First-principles data

| Crystal | Space group | Method | Result |
|---|---|---|---|
| monoclinic LiAlSi₂N₄ | Pc, No. 7 | r2SCAN | shear modulus G 132 GPa; elastic modulus (E) 322 GPa |
| hexagonal Ni₄GeAs₃ | P6₃/mmc, No. 194 | r2SCAN | calculated electronic band gap 0.00 eV |